Computed values

rhombohedral NpNaPo2 [R-3m] by r2SCAN+rVV10 => local magnetic moment on Np 3.89 μB, local magnetic moment on Po -0.05 μB
Tl2SnVF6 [Pmmn] by r2SCAN+U => local magnetic moment on V 2.23 μB
tetragonal Fe2La3Ge2N3 [I4/mmm] by r²SCAN => local magnetic moment on Fe 2.48 μB, local magnetic moment on Ge -0.04 μB
monoclinic MoSrF7 [P21] by r2SCAN+U => local magnetic moment on Mo 0.55 μB
tetragonal RhCoTiSc [P4mm] by r²SCAN => local magnetic moment on Sc -0.11 μB, local magnetic moment on Ti -0.16 μB, local magnetic moment on Co 1.43 μB, local magnetic moment on Rh 0.13 μB
EuH2 [P63/mmc] by r²SCAN => local magnetic moment on Eu 6.58 μB
Ti4Mn3Fe [P4/mmm] by r²SCAN => local magnetic moment on Fe 1.46 μB
rhombohedral VNa3K3I8 [R-3m] by r2SCAN+U+rVV10 => local magnetic moment on V 2.74 μB